Simulation summary

With r²SCAN+U, we obtain for a CoNa3O3(001) slab (P-1) (terminated by Na over O) a surface energy γ of 0.74 J/m2.

With r²SCAN+rVV10, we obtain for the (001) surface of C20H12Cd3N14S6 (P-1) (ending in S (out of NS) over 2 H (out of H2N), C, 2 C, N (out of H2N), CN, H, N (out of NS) and Cd) a surface energy γ of 0.25 J/m2.

With r²SCAN+rVV10, we obtain for a C9H7NaO7(010) slab (P-1) (terminated by H over O) a surface energy γ of 0.23 J/m2.

With r²SCAN, we obtain for a Pt8Co(301) slab (I4/mmm) (terminated by Pt8Co over Pt8Co) a surface energy γ of 1.73 J/m2.

With r²SCAN+rVV10, we obtain for a SmCsS2(10-14) slab (R-3m) (terminated by S over CsSm) a surface energy γ of 0.47 J/m2.

With r²SCAN, we obtain for the (21-34) surface of In6SbO12 (R-3) (ending in InO3 (out of In4SbO6) over InO (out of InO3), 2 O (out of InO3), In3SbO3 (out of In4SbO6) and InO3) a surface energy γ of 1.22 J/m2.

With r²SCAN+rVV10, we obtain for a C4H14Br4N2Pb(-111) slab (P-1) (terminated by Br over HBr) a surface energy γ of 0.26 J/m2.

Calculations on a (10-1)-oriented surface of calcium diantimonide (CaSb2) (P21/m) (terminated by Ca over Sb) with r²SCAN+rVV10 yield a surface energy γ of 0.80 J/m2.